First-principles data

- TaMoN (space group No. 129): GGA-PBEsol density of states within about 0.2 eV of the Fermi level 0.263 states/eV per atom, Drude plasma energy (mean over directions) 5.690 eV, Drude plasma energy (in the basal plane) 6.770 eV, Drude plasma energy (along c) 2.338 eV, resistivity times mean free path, ρλ (mean over directions) 12.53 10⁻¹⁶ Ω m², resistivity times mean free path, ρλ (in the basal plane) 8.948 10⁻¹⁶ Ω m²
- LaYCu4 (space group F-43m), on the lattice of LaYRu4: HSE density of states within about 0.2 eV of the Fermi level 0.790 states/eV per atom
- anti-CdI2-type Ti2O, shear strain of +3% between the [11-20] and [1-100] directions: HSE density of states within about 0.2 eV of the Fermi level 0.248 states/eV per atom, mean Fermi velocity 5.245 10⁵ m/s, energy relative to the unstrained cell 4.327 meV/atom, shear stress 4.015 GPa
- NbTiMo2 (space group No. 44): r²SCAN density of states within about 0.2 eV of the Fermi level 0.841 states/eV per atom, mean Fermi velocity 4.253 10⁵ m/s, Drude plasma energy (mean over directions) 5.797 eV, resistivity times mean free path, ρλ (mean over directions) 8.272 10⁻¹⁶ Ω m²
- delta-Pd2Al3 (space group No. 164), 1.5 GPa: TM density of states within about 0.2 eV of the Fermi level 0.236 states/eV per atom
- TaNbIn (space group I4mm): SOGGA density of states within about 0.2 eV of the Fermi level 0.748 states/eV per atom, mean Fermi velocity 3.644 10⁵ m/s
- Ta4Ga2CN (space group No. 164), lattice fixed to that of Ta4Al2CN: r²SCAN density of states within about 0.2 eV of the Fermi level 0.291 states/eV per atom
- RuCoNiAl3 (space group No. 99), under biaxial strain of -2% in the (110) plane: rMS-RPBEl density of states within about 0.2 eV of the Fermi level 0.344 states/eV per atom, energy relative to the unstrained cell 13.74 meV/atom, mean in-plane stress, positive in tension -9.221 GPa
- Nb2S (space group P4/nmm): LDA density of states within about 0.2 eV of the Fermi level 0.624 states/eV per atom
- ZrPt2S2Te4 (space group No. 156), under biaxial strain of +1.5% in the (0001) plane: r2SCAN+rVV10 density of states within about 0.2 eV of the Fermi level 0.424 states/eV per atom, energy relative to the unstrained cell 4.471 meV/atom, mean in-plane stress, positive in tension 1.989 GPa
- ScIn3 (space group No. 139): LDA density of states within about 0.2 eV of the Fermi level 0.551 states/eV per atom, mean Fermi velocity 6.663 10⁵ m/s
- CaPt2SiGe (space group No. 107): HSE density of states within about 0.2 eV of the Fermi level 0.407 states/eV per atom, elastic constant C11 170.5 GPa, elastic constant C12 51.20 GPa, elastic constant C13 103.2 GPa, elastic constant C33 186.6 GPa, elastic constant C44 48.26 GPa